DFT results

Crystal	Space group	Functional	Formation energy [eV/atom]
Cu2Ag5Au5	C2/m	r2SCAN	0.0
Sc4PdPt2Ag	R-3m, no. 166	r2SCAN	-1.0
CsKFe4S6	Amm2, no. 38	r2SCAN	-0.9
C12H26N8O10Pt	P-1	r2SCAN+rVV10	-0.4
RbAg2SnCl8	P-1, no. 2	r2SCAN+rVV10	-1.1
V6Mo5Pd	Immm	r2SCAN	-0.1
La2CoNiSi4	Amm2	r2SCAN	-0.8
Sc11Ag4In9	Cmmm	r2SCAN	-0.5
NaAuGeTe3	P21/m	r2SCAN+rVV10	-0.3
SrAuIn6	P4/mmm, no. 123	r2SCAN	-0.4
La2Rh4IrB4	Fmmm, no. 69	r2SCAN	-0.8
SnGeSe4	P-42c	r2SCAN+rVV10	-0.3
Y4C2SeS	P-6m2, no. 187	r2SCAN	-1.5
AgNi2I6	P-31m, no. 162	r2SCAN+U+rVV10	-0.2
Cs3Ho2ScTe6	C2/m, no. 12	r2SCAN+rVV10	-1.6
Ba2GaGeP	P21/m	r2SCAN+rVV10	-0.9